Calculated properties

Ag at the coincidence interface of Rh(111) with Ta-terminated WC-type TaN(0001) (substituting for Rh 3.3 Å from the interface plane, one solute atom per 1.00 nm², matched at 16:13 surface cells, rotated by 13.9°, TaN strained by 1.5% and 1.5%) was studied in r2SCAN (remark: not checked against measurements; an idealized interface, with no sites tried inside the TaN), where its solute segregation energy, referenced to a substitutional site in bulk Rh (negative values favour segregation) equals -0.38 eV.
Within optB86b-vdW, a bilayer of MoSSe (S-Mo-Se from the bottom) on MoSSe (Se-Mo-S from the bottom) sliding from AbA BcB to AbA CaC stacking (at +2% biaxial strain, sites lettered from the bottom, anions in capitals) (remark: the same calculation in r2SCAN+rVV10 missed its lab check; sensitive to the choice of valence shells) is found to have a shear DW width (FK model) of 3.51 nm.